Calculated properties

formula	case	method	remark	result
near-interfacial V_O in an amorphous SiO₂/InGaZnO₄ bilayer, both layers amorphous	5.9 Å into the amorphous SiO2 from interface 2, total charge 0, reaction: Si-Si + H2O → Si-OH + H-Si	HISS + transition-state theory with a kT/h prefactor	one path at one site in one model; not checked against measurements	log10 kf (kf in s⁻¹, ZPE-corrected) at 125 °C -11.7; log10 kf (kf in s⁻¹, ZPE-corrected) at 400 °C -1.4; log10 k_−1 (k_−1 in s⁻¹, reverse step, ZPE-corrected) at 125 °C -12.2; log10 k_−1 (k_−1 in s⁻¹, reverse step, ZPE-corrected) at 400 °C -1.7
an O vacancy near the interface of amorphous HfO2 on monolayer WS2	1.1 Å into the amorphous HfO2 from interface 1, total charge +1, reaction: H in the O vacancy → the vacancy + H on a nearby anion	HSE06+D3(BJ) + transition-state theory with a kT/h prefactor	one path at one site in one model; not checked against measurements	log10 kf (kf in s⁻¹, ZPE-corrected) at 125 °C -23.7; log10 kf (kf in s⁻¹, ZPE-corrected) at 400 °C -8.5; log10 k_−1 (k_−1 in s⁻¹, reverse step, ZPE-corrected) at 125 °C 6.1; log10 k_−1 (k_−1 in s⁻¹, reverse step, ZPE-corrected) at 400 °C 9.1
Si dangling bond with two N and one O back bonds near the Si(001)/Si₄O₅N₂ interface	1.9 Å into the amorphous Si4O5N2 from interface 1, total charge 0, reaction: Si• + HCl → Si-Cl + H	LC-ωPBE + transition-state theory with a kT/h prefactor	one path at one site in one model; an end point may not be fully relaxed; not checked against measurements	log10 kf (kf in s⁻¹, ZPE-corrected) at 125 °C 1.6; log10 kf (kf in s⁻¹, ZPE-corrected) at 400 °C 6.4; log10 k_−1 (k_−1 in s⁻¹, reverse step, ZPE-corrected) at 125 °C 1.9; log10 k_−1 (k_−1 in s⁻¹, reverse step, ZPE-corrected) at 400 °C 6.6
O vacancy near the interface of HfO₂/SiO₂ on the Si(001) substrate	4.5 Å into the amorphous HfO2 from interface 2, the first interface of SiO2 with HfO2, total charge +1, reaction: H in the O vacancy → the vacancy + H on a nearby anion	r2SCAN + transition-state theory with a kT/h prefactor	one path at one site in one model; not checked against measurements	log10 kf (kf in s⁻¹, ZPE-corrected) at 125 °C -11.2; log10 kf (kf in s⁻¹, ZPE-corrected) at 400 °C -1.1; log10 k_−1 (k_−1 in s⁻¹, reverse step, ZPE-corrected) at 125 °C 8.1; log10 k_−1 (k_−1 in s⁻¹, reverse step, ZPE-corrected) at 400 °C 10.3
near-interfacial V_O in an amorphous Al₂O₃/InGa₃Zn₂O₈ bilayer, both layers amorphous	0.7 Å into the amorphous Al2O3 from interface 1, total charge +2, reaction: H in the O vacancy + H on a nearby anion → the vacancy + H2	r2SCAN + transition-state theory with a kT/h prefactor	one path at one site in one model; not checked against measurements	log10 kf (kf in s⁻¹, ZPE-corrected) at 125 °C 5.1; log10 kf (kf in s⁻¹, ZPE-corrected) at 400 °C 8.6; log10 k_−1 (k_−1 in s⁻¹, reverse step, ZPE-corrected) at 125 °C 7.6; log10 k_−1 (k_−1 in s⁻¹, reverse step, ZPE-corrected) at 400 °C 10.0
Si(001)/SiO₂ interface, model 3	Si dangling bond (backed by three Si, a centre of the Pb family) near the interface, 0.9 Å into the Si from interface 1, total charge 0, reaction: Si• + H2 → Si-H + H	RPBE + transition-state theory with a kT/h prefactor	one path at one site in one model; the released atom ends up bonded, not free; the same calculation in HSE06 missed its lab check	log10 kf (kf in s⁻¹, ZPE-corrected) at 125 °C -1.5; log10 kf (kf in s⁻¹, ZPE-corrected) at 400 °C 4.6; log10 k_−1 (k_−1 in s⁻¹, reverse step, ZPE-corrected) at 125 °C 5.1; log10 k_−1 (k_−1 in s⁻¹, reverse step, ZPE-corrected) at 400 °C 8.5
germanium dangling bond with two Ge neighbors and one O neighbor, near the interface between Ge(001) and GeO₂	0.9 Å into the Ge from interface 1, total charge +1, reaction: Ge-H + H in a bond of the channel → bare Ge + H2	HSE06 + transition-state theory with a kT/h prefactor	one path at one site in one model; more than one step, with one saddle converged; not checked against measurements	log10 kf (kf in s⁻¹, ZPE-corrected) at 125 °C -2.0; log10 kf (kf in s⁻¹, ZPE-corrected) at 400 °C 4.3; log10 k_−1 (k_−1 in s⁻¹, reverse step, ZPE-corrected) at 125 °C -1.4; log10 k_−1 (k_−1 in s⁻¹, reverse step, ZPE-corrected) at 400 °C 4.7
oxygen atom at a regular site near the amorphous HfO₂/amorphous InGaZn₄O₇ interface	0.2 Å into the amorphous HfO2 from interface 1, total charge +1, reaction: O-H → H on another O, sought towards the channel's middle	HISS + transition-state theory with a kT/h prefactor	one path at one site in one model; not checked against measurements	log10 kf (kf in s⁻¹, ZPE-corrected) at 125 °C 8.0; log10 kf (kf in s⁻¹, ZPE-corrected) at 400 °C 10.2; log10 k_−1 (k_−1 in s⁻¹, reverse step, ZPE-corrected) at 125 °C 9.3; log10 k_−1 (k_−1 in s⁻¹, reverse step, ZPE-corrected) at 400 °C 11.0
Si₂Ge≡Si• centre near the HfO₂/SiO₂/Si₀.₇₅Ge₀.₂₅(001) interface, Si₀.₇₅Ge₀.₂₅ pseudomorphically strained to Si	0.4 Å into the Si0.75Ge0.25 from interface 1, the upper (001) face of Si0.75Ge0.25 against SiO2, total charge +1, reaction: Si-H + H in a bond of the channel → bare Si + H2	HISS + transition-state theory with a kT/h prefactor	one path at one site in one model; the reactants have a lower arrangement; the same calculation in HSE06 missed its lab check	log10 kf (kf in s⁻¹, ZPE-corrected) at 125 °C 1.2; log10 kf (kf in s⁻¹, ZPE-corrected) at 400 °C 6.2
a Si dangling bond (backed by three O) near the interface of SiO2 on Si0.75Ge0.25(110) strained to Si	4.3 Å into the amorphous SiO2 from interface 2, total charge 0, reaction: Si• + HF → Si-F + H	HSE06 + transition-state theory with a kT/h prefactor	one path at one site in one model; not checked against measurements	log10 kf (kf in s⁻¹, ZPE-corrected) at 125 °C 5.0; log10 kf (kf in s⁻¹, ZPE-corrected) at 400 °C 8.5; log10 k_−1 (k_−1 in s⁻¹, reverse step, ZPE-corrected) at 125 °C -9.9; log10 k_−1 (k_−1 in s⁻¹, reverse step, ZPE-corrected) at 400 °C -0.3
N vacancy near the interface of Si₃N₄ on the polar faces of GaN	1.2 Å into the amorphous Si3N4 from interface 1, the Ga face, (0001), of GaN against Si3N4, total charge +2, reaction: H in the N vacancy → the vacancy + H on a nearby anion	HISS + transition-state theory with a kT/h prefactor	one path at one site in one model; a higher saddle may be missing; more than one step, with one saddle converged; not checked against measurements	log10 kf (kf in s⁻¹, ZPE-corrected) at 125 °C -21.0; log10 kf (kf in s⁻¹, ZPE-corrected) at 400 °C -6.9
Si dangling bond with three C back bonds near the interface of SiO₂ on 4H-SiC{0001} polar faces	0.8 Å into the 4H-SiC from interface 1, the Si face, (0001), of 4H-SiC against SiO2, total charge 0, reaction: Si-H + HCl → Si-Cl + H2	r2SCAN + transition-state theory with a kT/h prefactor	one path at one site in one model; not checked against measurements	log10 kf (kf in s⁻¹, ZPE-corrected) at 125 °C -4.5; log10 kf (kf in s⁻¹, ZPE-corrected) at 400 °C 2.9; log10 k_−1 (k_−1 in s⁻¹, reverse step, ZPE-corrected) at 125 °C -3.2; log10 k_−1 (k_−1 in s⁻¹, reverse step, ZPE-corrected) at 400 °C 3.6
dangling bond of Si3≡Si• type near the Si(001)/Si₂N₂O interface	1.0 Å into the Si from interface 2, total charge 0, reaction: Si• + HF → Si-F + H	RPBE + transition-state theory with a kT/h prefactor	one path at one site in one model; a route with other bond changes is lower; the released atom ends up bonded, not free; not checked against measurements	log10 kf (kf in s⁻¹, ZPE-corrected) at 125 °C 3.6; log10 kf (kf in s⁻¹, ZPE-corrected) at 400 °C 7.7; log10 k_−1 (k_−1 in s⁻¹, reverse step, ZPE-corrected) at 125 °C -2.4; log10 k_−1 (k_−1 in s⁻¹, reverse step, ZPE-corrected) at 400 °C 4.1
Ga dangling bond (back-bonds to two As and one O) near Al₂O₃ on In₀.₅Ga₀.₅As(001) with a cation-terminated surface	0.5 Å into the In0.5Ga0.5As from interface 1, the upper cation-terminated (001) face of In0.5Ga0.5As against Al2O3, total charge 0, reaction: Ga-H → bare Ga + H in a nearby bond	RPBE + transition-state theory with a kT/h prefactor	one path at one site in one model; the bonds that change differ from those named; not checked against measurements	log10 kf (kf in s⁻¹, ZPE-corrected) at 125 °C -5.7; log10 kf (kf in s⁻¹, ZPE-corrected) at 400 °C 2.1
an O vacancy near the interface of monoclinic HfO2(001) on amorphous SiO2	2.2 Å into the amorphous SiO2 from interface 1, total charge 0, reaction: Si-Si + H2O → Si-OH + H-Si	r2SCAN+rVV10 + transition-state theory with a kT/h prefactor	one path at one site in one model; a route with other bond changes is lower; an end point may not be fully relaxed; may include a change elsewhere in the stack; not checked against measurements	log10 kf (kf in s⁻¹, ZPE-corrected) at 125 °C -4.5; log10 kf (kf in s⁻¹, ZPE-corrected) at 400 °C 2.9; log10 k_−1 (k_−1 in s⁻¹, reverse step, ZPE-corrected) at 125 °C -18.8; log10 k_−1 (k_−1 in s⁻¹, reverse step, ZPE-corrected) at 400 °C -5.6
O vacancy near the interface of amorphous Al₂O₃ on bixbyite In₂O₃(001)	5.2 Å into the amorphous Al2O3 from interface 1, total charge 0, reaction: the O vacancy + H2 → 2 H on its cations	RPBE + transition-state theory with a kT/h prefactor	one path at one site in one model; not checked against measurements	log10 kf (kf in s⁻¹, ZPE-corrected) at 125 °C 0.7; log10 kf (kf in s⁻¹, ZPE-corrected) at 400 °C 5.9; log10 k_−1 (k_−1 in s⁻¹, reverse step, ZPE-corrected) at 125 °C -14.0; log10 k_−1 (k_−1 in s⁻¹, reverse step, ZPE-corrected) at 400 °C -2.8
a regular O atom near the interface of amorphous Al2O3 on amorphous InGaZnO4	6.4 Å into the amorphous InGaZnO4 from interface 1, total charge +1, reaction: among the atoms of O-H, a step that breaks In-O, Zn-O and O-H and forms Zn-O and O-H	HSE06 + transition-state theory with a kT/h prefactor	one path at one site in one model; a more direct path may be much lower; not checked against measurements	log10 kf (kf in s⁻¹, ZPE-corrected) at 125 °C 4.9; log10 kf (kf in s⁻¹, ZPE-corrected) at 400 °C 8.4; log10 k_−1 (k_−1 in s⁻¹, reverse step, ZPE-corrected) at 125 °C 9.1; log10 k_−1 (k_−1 in s⁻¹, reverse step, ZPE-corrected) at 400 °C 10.9
regular Si-O bond near the interface of SiO2 on the polar faces of GaN	1.3 Å into the amorphous SiO2 from interface 1, the Ga face, (0001), of GaN against SiO2, total charge 0, reaction: Si-O + H2O → Si-OH + H-O	r2SCAN + transition-state theory with a kT/h prefactor	one path at one site in one model; an end point may not be fully relaxed; more than one step, with one saddle converged; not checked against measurements	log10 kf (kf in s⁻¹, ZPE-corrected) at 125 °C -15.8; log10 kf (kf in s⁻¹, ZPE-corrected) at 400 °C -3.8
near-interfacial V_O in an amorphous HfO₂/In₃GaZn₂O₈ bilayer, both layers amorphous	2.9 Å into the amorphous In3GaZn2O8 from interface 1, total charge 0, reaction: the O vacancy + H2 → 2 H on its cations	r2SCAN + transition-state theory with a kT/h prefactor	one path at one site in one model; the reactants have a lower arrangement; not checked against measurements	log10 kf (kf in s⁻¹, ZPE-corrected) at 125 °C 0.4; log10 kf (kf in s⁻¹, ZPE-corrected) at 400 °C 5.8
near-interfacial V_O in an amorphous La₂O₃/SiO₂ bilayer, both layers amorphous	1.8 Å into the amorphous La2O3 from interface 1, total charge 0, reaction: the O vacancy + H2 → 2 H on its cations	HSE06 + transition-state theory with a kT/h prefactor	one path at one site in one model; a lower spin state wasn't relaxed; not checked against measurements	log10 kf (kf in s⁻¹, ZPE-corrected) at 125 °C 10.0; log10 kf (kf in s⁻¹, ZPE-corrected) at 400 °C 11.4
near-interfacial V_O in an amorphous HfO₂/InGaZnO₄ bilayer, both layers amorphous	2.4 Å into the amorphous InGaZnO4 from interface 1, total charge +1, reaction: H in the O vacancy → the vacancy + H on a nearby anion	HISS + transition-state theory with a kT/h prefactor	one path at one site in one model; not checked against measurements	log10 kf (kf in s⁻¹, ZPE-corrected) at 125 °C -5.0; log10 kf (kf in s⁻¹, ZPE-corrected) at 400 °C 2.5
O vacancy near the interface of orthorhombic Hf₀.₅Zr₀.₅O₂(100) on amorphous SiO₂	1.8 Å into the orthorhombic Hf0.5Zr0.5O2 from interface 1, total charge 0, reaction: the O vacancy + H2 → 2 H on its cations	RPBE + transition-state theory with a kT/h prefactor	one path at one site in one model; not checked against measurements	log10 kf (kf in s⁻¹, ZPE-corrected) at 125 °C 5.8; log10 kf (kf in s⁻¹, ZPE-corrected) at 400 °C 8.9; log10 k_−1 (k_−1 in s⁻¹, reverse step, ZPE-corrected) at 125 °C -4.5; log10 k_−1 (k_−1 in s⁻¹, reverse step, ZPE-corrected) at 400 °C 2.8
regular Al-O bonding site near the all-amorphous interface of Al₂O₃ on In₃GaZn₂O₈	2.8 Å into the amorphous Al2O3 from interface 2, total charge 0, reaction: Al-O + H2O → Al-OH + H-O	RPBE + transition-state theory with a kT/h prefactor	one path at one site in one model; the bonds that change differ from those named; may include a change elsewhere in the stack; not checked against measurements	log10 kf (kf in s⁻¹, ZPE-corrected) at 125 °C 5.7; log10 kf (kf in s⁻¹, ZPE-corrected) at 400 °C 8.8
near-interfacial V_O in an amorphous HfO₂/InGa₃Zn₂O₈ bilayer, both layers amorphous	2.6 Å into the amorphous InGa3Zn2O8 from interface 2, total charge 0, reaction: the O vacancy + H2 → 2 H on its cations	HISS + transition-state theory with a kT/h prefactor	one path at one site in one model; the H2 is bound to the site; not checked against measurements	log10 kf (kf in s⁻¹, ZPE-corrected) at 125 °C 8.6; log10 kf (kf in s⁻¹, ZPE-corrected) at 400 °C 10.6; log10 k_−1 (k_−1 in s⁻¹, reverse step, ZPE-corrected) at 125 °C -3.3; log10 k_−1 (k_−1 in s⁻¹, reverse step, ZPE-corrected) at 400 °C 3.5
an N dangling bond (backed by three Ga) near the interface of Al2SiO5 on GaN(0001)	1.1 Å into the GaN from interface 2, the N face, (000-1), of GaN against Al2SiO5, total charge 0, reaction: among the atoms of N• + H2, a step that breaks N-H and forms N-H	r2SCAN + transition-state theory with a kT/h prefactor	one path at one site in one model; a more direct path may be much lower; not checked against measurements	log10 kf (kf in s⁻¹, ZPE-corrected) at 125 °C 5.2; log10 kf (kf in s⁻¹, ZPE-corrected) at 400 °C 8.6; log10 k_−1 (k_−1 in s⁻¹, reverse step, ZPE-corrected) at 125 °C 5.2; log10 k_−1 (k_−1 in s⁻¹, reverse step, ZPE-corrected) at 400 °C 8.6
an O vacancy near the interface of SiO2 on relaxed Si0.25Ge0.75(001)	0.1 Å into the Si0.25Ge0.75 from interface 1, total charge 0, reaction: Si-Si + H2O → Si-OH + H-Si	HSE06 + transition-state theory with a kT/h prefactor	one path at one site in one model; not checked against measurements	log10 kf (kf in s⁻¹, ZPE-corrected) at 125 °C -12.9; log10 kf (kf in s⁻¹, ZPE-corrected) at 400 °C -2.1; log10 k_−1 (k_−1 in s⁻¹, reverse step, ZPE-corrected) at 125 °C -10.3; log10 k_−1 (k_−1 in s⁻¹, reverse step, ZPE-corrected) at 400 °C -0.6